the reaction SiHI2* → SiI2* + H* on Ru/Si-terminated CsCl-type RuSi(110) precovered with 10.3 Si per nm², 0.97 nm² cell | harmonic transition-state theory on optB88-vdW//rev-vdW-DF2 (remark: the same calculation in rev-vdW-DF2 missed its lab check on clean surfaces' barriers; the saddle has no imaginary mode on a rigid slab; the barrier may be too low, as DFT didn't follow the whole path) | decadic logarithm of the forward rate coefficient in s⁻¹ at 200 °C: 5.7 | decadic logarithm of the forward rate coefficient in s⁻¹ at 300 °C: 6.8 | decadic logarithm of the forward rate coefficient in s⁻¹ at 400 °C: 7.7 | base-10 logarithm of the per-site reverse rate constant in s⁻¹ at 300 °C and unit coverages: 1.4
reaction Rh(cod)(Cp)* + O* → Rh(Cp)* + cyclo[CH(O)CH2CH2CHCHCH2CH2CH]* on Rh(100), cod: 1,5-cyclooctadiene | harmonic transition-state theory on optB88-vdW//rev-vdW-DF2 (remark: the same calculation in rev-vdW-DF2 missed its lab check on barriers; the path may rise further; the barrier may be too low, as DFT didn't follow the whole path; only an estimate, as no saddle converged) | log10(k_f/s⁻¹) at 200 °C, per site at unit coverages: -7.4 | log10(k_f/s⁻¹) at 300 °C, per site at unit coverages: -3.7 | log10(k_f/s⁻¹) at 400 °C, per site at unit coverages: -1.1 | base-10 logarithm of the per-site reverse rate constant in s⁻¹ at 300 °C and unit coverages: -14.3
the reaction H2O* → OH* + H* on Mo(321) precovered with 2.7 CH2CHCH2 per nm², 1.11 nm² cell | harmonic transition-state theory on rev-vdW-DF2 (remark: this method missed its lab check on clean surfaces' barriers; the layer rearranges into a higher form than its reference, and a lower one may exist) | decadic logarithm of the forward rate coefficient in s⁻¹ at 200 °C: 11.9 | decadic logarithm of the forward rate coefficient in s⁻¹ at 300 °C: 12.0 | decadic logarithm of the forward rate coefficient in s⁻¹ at 400 °C: 12.0
dissociation of adsorbed N(CH3)2 into adsorbed CH3NCH2 and H on Co/Si-terminated CoSi(100) at a preadsorbed Si coverage of 12.8 nm⁻², surface cell area 1.17 nm² | harmonic transition-state theory on RPBE//rev-vdW-DF2 (remark: the barrier may be too high, as the path starts above the reactants' lowest state; the surface itself rearranges) | decadic logarithm of the forward rate coefficient in s⁻¹ at 200 °C: -0.4 | decadic logarithm of the forward rate coefficient in s⁻¹ at 300 °C: 2.0 | decadic logarithm of the forward rate coefficient in s⁻¹ at 400 °C: 3.7
the reaction Ni(iPr-amd)2* → Ni(iPr-amd)* + iPr-amd* on Ni/Si-terminated NiSi(111) precovered with 3.9 Cl per nm², 1.54 nm² cell, iPr-amd: N,N'-diisopropylacetamidinate | harmonic transition-state theory on r2SCAN+rVV10//rev-vdW-DF2 (remark: the same calculation in rev-vdW-DF2 missed its lab check on clean surfaces' barriers; the surface itself rearranges; the layer rearranges into a higher form than its reference, and a lower one may exist; an adsorbed state may be short-lived; the saddle has no imaginary mode on a rigid slab; the search may have missed a lower arrangement of the layer; may be too fast, as any rise to the separated fragments isn't counted) | decadic logarithm of the forward rate coefficient in s⁻¹ at 200 °C: 5.3 | decadic logarithm of the forward rate coefficient in s⁻¹ at 300 °C: 6.3 | decadic logarithm of the forward rate coefficient in s⁻¹ at 400 °C: 6.9
elementary step CH3CH2CH3* → CH3CHCH3* + H* on the Al/Cu-terminated η2-CuAl(001) surface, with cell axes ordered b < c < a | harmonic transition-state theory on rev-vdW-DF2 (remark: this method missed its lab check on barriers) | decadic logarithm of the forward rate coefficient in s⁻¹ at 200 °C: -0.4 | decadic logarithm of the forward rate coefficient in s⁻¹ at 300 °C: 1.7 | decadic logarithm of the forward rate coefficient in s⁻¹ at 400 °C: 3.2 | base-10 logarithm of the per-site reverse rate constant in s⁻¹ at 300 °C and unit coverages: 1.5 | log10 of the reactive sticking probability at 300 °C: -10.7
CHC(CH)O* dissociation into CHCO* and CH* on the Al/Ru-terminated RuAl(110) surface | harmonic transition-state theory on r2SCAN+rVV10//rev-vdW-DF2 (remark: the same calculation in rev-vdW-DF2 missed its lab check on barriers; the slab's lower magnetic state isn't used) | decadic logarithm of the forward rate coefficient in s⁻¹ at 200 °C: 8.9 | decadic logarithm of the forward rate coefficient in s⁻¹ at 300 °C: 9.7 | decadic logarithm of the forward rate coefficient in s⁻¹ at 400 °C: 10.3 | base-10 logarithm of the per-site reverse rate constant in s⁻¹ at 300 °C and unit coverages: 2.6
reaction Ir(MeCp)(chd)* → Ir(chd)* + (MeCp)* on Ir(211) precovered with 7.7 NH per nm², 1.82 nm² cell, chd: 1,3-cyclohexadiene | harmonic transition-state theory on rev-vdW-DF2 (remark: this method missed its lab check on clean surfaces' barriers; an adsorbate's ring lies on the surface, and has nearly left its metal; the barrier may be far too high, as the path may not begin at the reactant's lowest pose; may be too fast, as any rise to the separated fragments isn't counted) | decadic logarithm of the forward rate coefficient in s⁻¹ at 200 °C: 5.9 | decadic logarithm of the forward rate coefficient in s⁻¹ at 300 °C: 7.1 | decadic logarithm of the forward rate coefficient in s⁻¹ at 400 °C: 8.0
the reaction Ni(tmeda)Cl2* → Ni(CH3N(CH2)CH2CH2N(CH3)CH3)Cl2* + H* on Al/Ni-terminated NiAl(110) precovered with 21.9 Ni per nm², 1.64 nm² cell, tmeda: tetramethylethylenediamine | harmonic transition-state theory on r2SCAN+rVV10//rev-vdW-DF2 (remark: the same calculation in rev-vdW-DF2 missed its lab check on clean surfaces' barriers; may include the slab's own magnetism; the program warned about an electronic state; an adsorbed state may be short-lived; may be too fast, as any rise to the separated fragments isn't counted; may be bound too weakly, as this method favours another spin) | decadic logarithm of the forward rate coefficient in s⁻¹ at 200 °C: 5.1 | decadic logarithm of the forward rate coefficient in s⁻¹ at 300 °C: 6.3 | decadic logarithm of the forward rate coefficient in s⁻¹ at 400 °C: 7.3
reaction SiOCH(CH3)2* → CH3CH(CH3)O* + Si* on Si/Ti-terminated C54-TiSi2(131) (axes a < b < c) | harmonic transition-state theory on rev-vdW-DF2 (remark: this method missed its lab check on barriers) | decadic logarithm of the forward rate coefficient in s⁻¹ at 200 °C: 11.8 | decadic logarithm of the forward rate coefficient in s⁻¹ at 300 °C: 12.0 | decadic logarithm of the forward rate coefficient in s⁻¹ at 400 °C: 12.2 | base-10 logarithm of the per-site reverse rate constant in s⁻¹ at 300 °C and unit coverages: 7.7
the reaction Mo(CH3NCH2)* → Mo* + CH3NCH2* on Mo/Si-terminated tetragonal MoSi2(110) | harmonic transition-state theory on r2SCAN+rVV10//rev-vdW-DF2 (remark: the same calculation in rev-vdW-DF2 missed its lab check on barriers; the saddle has no imaginary mode on a rigid slab) | decadic logarithm of the forward rate coefficient in s⁻¹ at 200 °C: 4.1 | decadic logarithm of the forward rate coefficient in s⁻¹ at 300 °C: 5.5 | decadic logarithm of the forward rate coefficient in s⁻¹ at 400 °C: 6.4 | base-10 logarithm of the per-site reverse rate constant in s⁻¹ at 300 °C and unit coverages: 5.5
reaction Co(cyclo[C(CHCH3)CHCHCHCH])(EtCp)* → Co(EtCp)* + cyclo[C(CHCH3)CHCHCHCH]* on Co/Si-terminated CoSi2(110) | harmonic transition-state theory on r2SCAN+rVV10//rev-vdW-DF2 (remark: the same calculation in rev-vdW-DF2 missed its lab check on barriers) | decadic logarithm of the forward rate coefficient in s⁻¹ at 200 °C: 8.7 | decadic logarithm of the forward rate coefficient in s⁻¹ at 300 °C: 9.6 | decadic logarithm of the forward rate coefficient in s⁻¹ at 400 °C: 10.3 | base-10 logarithm of the per-site reverse rate constant in s⁻¹ at 300 °C and unit coverages: -8.9